{"formula": "K2Ba2SCl4", "sg": "No. 139", "xc": "DFT-r2SCAN", "volume [Å³ per atom]": 32}
{"formula": "CaRuO4", "sg": "No. 141", "xc": "DFT-r2SCAN", "volume [Å³ per atom]": 15}
{"formula": "W4Zn3", "sg": "Cm", "xc": "DFT-r2SCAN", "volume [Å³ per atom]": 15}
{"formula": "Li3Fe2IrAs3", "sg": "No. 59", "xc": "DFT-r2SCAN", "volume [Å³ per atom]": 16}